r2SCAN, with independent particles predicts that rock-salt LaO [Fm-3m] has a film extinction coefficient at 248 nm of 0.23 and a real part of the film's complex refractive index at 248 nm of 1.54.
phonons alone in r2SCAN, at 300 K predicts that rhombohedral B4 N1 Ti3 [R-3m] (spin-orbit: if heavy) has a phonon-limited electrical resistivity at 300 K of 21.62 micro-ohm cm and a r2SCAN electron mean free path at 300 K, including any spin-orbit correction of 6.5 nm.
r2SCAN meta-GGA gives tetragonal N3 Sc2 Ti1 [I4/mmm] a modulus of rigidity of 184 GPa and a Young modulus of 437 GPa.
linear response in r2SCAN gives fluorite-type CoSi2 (spin-orbit: if heavy) a λep of 0.39.
r2SCAN meta-GGA predicts that hexagonal Ge2 Os3 Sc3 Si1 [P-62m] has a modulus of rigidity of 118 GPa and a Young modulus of 292 GPa.
r2SCAN meta-GGA gives a (001) slab of monoclinic O4 Sc1 Y1 [Cm] (remark: may be polar) a surface energy per unit area of 1.46 J m-2.
r2SCAN meta-GGA gives orthorhombic Pt3 S4 Tl2 [Fddd] a crystal density of 8.94 g/cm3, a decomposition energy ΔEd (compound minus competing phases) of 79 meV atom⁻¹ and an atomisation energy per atom of 4.12 eV atom⁻¹.
r2SCAN meta-GGA predicts that orthorhombic Co1 Cu1 H1 O5 V1 [P212121] has a cell volume per atom of 10.3 Å^3/atom.
r2SCAN meta-GGA predicts that a (01-13) slab of trigonal Al3 Hf2 Sc4 Tc3 [P-3m1] has a work function Φ of 3.87 eV.
a constant relaxation time in r2SCAN with spin-orbit coupling gives monoclinic As1 Cd4 P3 Sb4 [C2] (temperature: 600, doping: 19) a CRTA Seebeck coefficient α at 600 K for 10¹⁹ cm⁻³ electron doping of -392 μV K⁻¹ and a S (p = 10¹⁹ cm⁻³, T = 600 K, constant τ) of 343 μV K⁻¹.
r2SCAN meta-GGA predicts that rhombohedral O12 Tb4 Ti3 [R-3] has an enthalpy of formation of -3.66 eV atom⁻¹.
Boltzmann transport at a constant relaxation time (r2SCAN's bands fitted to HSE06's, with spin-orbit coupling) gives orthorhombic Ba2 Pb1 Sr1 Te4 [Pmma] (temperature: 600, bands: hse06, doping: 21) a thermopower at 600 K for electron doping of 10²¹ cm⁻³ within the constant scattering time approximation of -33 μV K⁻¹, an electron transport effective mass at 600 K and a carrier density of 10²¹ cm⁻³ of 0.37 m₀, an electron complexity factor at 600 K and n = 10²¹ cm⁻³ of 1.8, an n-type PF_max (600 K, τ = 10 fs) of 49.5 μW/(cm K²), a best-axis power factor S²σ at optimal electron doping at 600 K for a relaxation time of 10 fs of 143.8 μW/(cm K²) and an n-type PF_best/PF_worst at 600 K and the optimal doping for the best axis of 90.9.
HSE06 hybrid DFT gives Li2V2SeS3 [Pmc21] a computed min. direct gap of 1.44 eV and a bandgap calculated with spin–orbit coupling (SOC) of 1.40 eV.
r2SCAN meta-GGA gives the (010) surface of MnIrSn [Cmcm] a surface energy per unit area of 1.48 J m-2.
HSE06 hybrid DFT predicts that BeAl2SiN4 [I-4] has a computed electronic band gap of 4.68 eV.
r2SCAN+rVV10 gives the (103) surface of TaWSi4 [P4/mmm] a surface energy per unit area of 2.61 J m-2.
r2SCAN+D3 gives monoclinic Be5 F12 Li1 N1 O1 [C2] a cell volume per atom of 18.2 Å^3/atom.
r2SCAN+U predicts that hexagonal Mo1 O3 [P63/m] has a modulus of rigidity of 28 GPa and a Young modulus of 69 GPa.
r2SCAN+rVV10 predicts that trigonal Bi1 Cd1 I3 Te1 [P3m1] (temperature: 300) has a lattice thermal conductivity along the most conductive direction at 300 K (BTE, r2SCAN) of 1.54 W/m·K, an average lattice thermal conductivity κL at 300 K without isotope scattering (Boltzmann transport equation, r2SCAN) of 1.15 W/m·K, a four-phonon scattering fraction for heat-carrying modes at 300 K from the Boltzmann transport equation with r2SCAN of 9.9 %, a κ-weighted median phonon MFP (r2SCAN, BTE, 300 K) of 14.2 nm, an a-axis lattice thermal conductivity at 300 K (r2SCAN, phonon BTE) of 1.54 W/m·K and a κL along b at 300 K (r2SCAN, phonon BTE) of 1.54 W/m·K.
DFT (PBEsol) predicts that tetragonal Nb1 Re2 Ta2 [I4/mmm] has an electrical resistivity due to phonon scattering at 300 K along the least resistive direction, with spin-orbit interaction of 4.31 micro-ohm cm, an anisotropy of the resistivity tensor (largest/smallest eigenvalue) with spin-orbit effects of 1.87, a phonon-limited resistivity at 77 K from the Ziman formula, including spin-orbit coupling of 0.68 micro-ohm cm, a phonon-limited (1/ρ)(dρ/dT) at T = 300 K (with SOC) of 0.370 % per K, a Drude momentum relaxation time at T = 300 K including spin–orbit interaction of 37.2 fs and a Drude plasma frequency ωp from PBEsol with SOC of 5.08 eV.
r2SCAN meta-GGA gives tetragonal Ac2 O4 Sr1 [I-42d] (remark: without LO-TO splitting) a highest-frequency Γ mode without LO–TO splitting of 461 cm-1.
Boltzmann transport with scattering in proportion to the density of states (r2SCAN's bands fitted to HSE06's, with spin-orbit coupling) predicts that TlBiS4 [Ibca] (temperature: 900, bands: hse06) has a S (undoped, T = 900 K, τ⁻¹ ∝ DOS) of 284 μV K⁻¹.
r2SCAN+U predicts that V2WO6 [P42/mnm] has a crystal density of 6.61 g/cm3 and a decomposition energy ΔEd (compound minus competing phases) of -35 meV atom⁻¹. In the lab, it shows a density of 6.64 g/cm³ (trirutile, powder, X-ray density).
r2SCAN meta-GGA predicts that orthorhombic Bi1 In1 Ni2 Th1 Zr1 [Fdd2] (remark: without spin-orbit coupling) has a computed electronic band gap of 0.10 eV.
r2SCAN with the gap of HSE06, with independent particles gives tetragonal Os1 Pt1 Sb2 Zr2 [I-42d] a film extinction coefficient at 365 nm of 2.89 and a real part of the film's complex refractive index at 365 nm of 4.35.
r2SCAN+rVV10 predicts that orthorhombic Cd2 Hg1 S2 Se1 [Imm2] has an enthalpy of formation of -0.58 eV atom⁻¹.
DFT (PBEsol) gives tetragonal Ba2 Hg1 [I4/mmm] a modulus of rigidity of 10 GPa and a Young modulus of 26 GPa.
anisotropic Eliashberg theory in r2SCAN predicts that bcc Nb has a superconducting transition temperature from anisotropic Eliashberg theory in r2SCAN, including any correction for spin-orbit coupling of 16.8 K.
r2SCAN meta-GGA predicts that tetragonal Cd9 La1 Zn2 [I41/amd] has a cell volume per atom of 21.3 Å^3/atom.
r2SCAN meta-GGA predicts that tetragonal N1 Nb1 Tc1 [P4/mmm] has a cell volume per atom of 12.1 Å^3/atom.
r2SCAN meta-GGA predicts that orthorhombic Au4 Cd3 Zn1 [Cmmm] has an enthalpy of formation of -0.22 eV atom⁻¹.
r2SCAN meta-GGA predicts that hexagonal Al3 B8 Mg1 [P6/mmm] has a net magnetic moment μ of 0.00 μB/atom.